Computed values

* SnIn2ZrO6 (space group R32): HSE06@PBE computed bandgap 2.49 eV
* hafnium titanium vanadium silicide HfTi₂VSi₄ (space group Pmmm, no. 47): PBE E_f -0.42 eV/atom
* ordered Nb₀.₅Ta₀.₅Si₂ (space group F222, no. 22): PET-OMAD-S (machine-learned potential) (remark: without LO-TO splitting) maximum zone-center phonon frequency (no LO-TO splitting) 409 1/cm
* yttrium germanide YGe₃ (space group Cmcm, no. 63), -1% (001) biaxial strain: PET-MAD-S 1.6 (machine-learned potential) strain energy per atom 2.002 meV per atom, avg. in-plane stress (+ = tension) -1.594 GPa